Task: estimate the B2GP-PLYP-D3(BJ)//ωB97X-D3(BJ) result for the gas-phase dissociative electron attachment e⁻ + Hf(NMe2)2(OEt) → Hf(NMe2)(OEt)⁻ + NMe2 (remark: not checked against measurements).
Answer: thermochemical threshold E$_{th}$(0 K) 3.74 eV

Task: estimate the harmonic transition-state theory on RPBE//rev-vdW-DF2 result for *(CH$_3$)$_3$CNH$_2$ → *CH$_3$C(CH$_2$)(CH$_3$)NH$_2$ + *H on the N/Ti-terminated TiN(100) facet.
Answer: log₁₀ of the forward rate constant k$_f$ (s⁻¹) at 200 °C -3.7, log₁₀ of the forward rate constant k$_f$ (s⁻¹) at 300 °C -1.0, log₁₀ of the forward rate constant k$_f$ (s⁻¹) at 400 °C 0.9, log10(k$_{rev}$/s⁻¹) at 300 °C, per site at unit coverages 7.1 and log10 of the reactive uptake coefficient per gas-surface collision at T = 300 °C -17.9

Task: estimate the ωB97M-V/SMD//B3LYP-D4 with no outer waters result for [WO(OH)4(H2O)]- in aqueous media (distorted octahedral, S = 1/2).
Answer: HOMO eigenvalue -7.235 eV, E(LUMO) (may correspond to a diffuse state) 0.803 eV, solvation energy ΔE$_{solv}$ in implicit solvent -336.9 kJ/mol and dipole moment about the center of mass 8.42 D

Q: What does r2SCAN+rVV10 give for the reaction O-H* + SiMe2(NMe2)2 → O-SiMe2(NMe2)* + HNMe2 (SiMe2(NMe2)2 = bis(dimethylamino)dimethylsilane) on hydroxylated m-ZrO$_2$($\bar{1}$11) with 4.5 bridging OH/nm² (simulation cell cross-section 1.33 nm²) (remark: not checked against measurements)?
A: The reaction energy with the products still adsorbed, referenced to the separated reactants is -2.01 eV, the E(separated products) − E(separated reactants) is -1.55 eV and the E$_{des}$ of the gaseous product is 0.46 eV.

Q: What does r2SCAN+rVV10 give for an unsupported 6-cation-layer (010) slab cleaved from ferroelectric o-Hf$_{0.5}$Zr$_{0.5}$O$_2$ (Pca21) (P ∥ c, alternating Hf/Zr planes, ε$_{biaxial}$ = -1.5%, clean) (remark: not checked against measurements; the k-mesh can miss a band edge)?
A: The χ (bulk CBM, two-surface average) is 3.00 eV.

Task: estimate the hybrid DFT (HSE06) result for wz-Zn$_{0.67}$Mg$_{0.33}$O with Ti and compensating vacancies on 2.08% and 2.08% of the cation lattice sites, respectively (zero stress, one Zn$_{30}$Mg$_{16}$TiO$_{48}$ special quasirandom structure (SQS), single-domain) (remark: not checked against measurements).
Answer: elastic stiffness coefficient c11 (Voigt notation) 198 GPa, elastic stiffness coefficient c12 (Voigt notation) 109 GPa, elastic stiffness coefficient c13 (Voigt notation) 91 GPa, elastic stiffness coefficient c33 (Voigt notation) 169 GPa and elastic stiffness coefficient c44 (Voigt notation) 45 GPa

Q: What does PBEsol on r2SCAN geometries give for N-site Si (SiN) in tetragonal Mo$_2$N (dimolybdenum nitride) (I4$_1$/amd) (element-rich limits at μ$_i$ = μ$_i$(pure element) or where a vacancy formation energy reaches zero, other compounds neglected) (remark: not checked against measurements; the host's order may not be its lowest; the perfect host can distort, which makes this less sure)?
A: The dissolution energy of Si from bulk Si (Mo-rich) is 3.67 eV and the dissolution energy of Si from bulk Si (N-rich) is 4.27 eV.

Task: estimate the DFT (r2SCAN) result for the C54 TiSi2(001) / 3 atomic planes of N-terminated rock-salt TiN(111) / bcc Mo(110) junction (listed from the bottom up, matched at 7:18:20 surface cells, strained by up to 3.1%, each crystal's close-packed rows turned from the last one's by 15° then 0°, with a the shortest axis and c the longest) (remark: an idealized interface).
Answer: interlayer spacing between the TiN and the upper Mo 1.24 Å, minimum N-Mo distance at the interface between the TiN and the upper Mo 2.04 Å and minimum Ti-Mo distance at the interface between the TiN and the upper Mo 2.86 Å